Simulation summary

Within r2SCAN, HfTiNi2 (R-3m) is found to have a mean interband ε2 from 800 to 2500 nm of 42.